Calculated properties

According to r²SCAN+rVV10, MnSb7As24Te48 (space group Cm) has an E_form of -0.02 eV/atom.
According to TDDFT on the F centre (PBE0, in an embedded cluster), rorisite (calcium fluorochloride) has a band-averaged optical absorption energy of the F centre calculated with TD-DFT of 3.02 eV, a position of the lowest-energy component of the F-center band from time-dependent DFT of 2.84 eV and a splitting of the F-center band components at the TD-DFT level of 0.56 eV.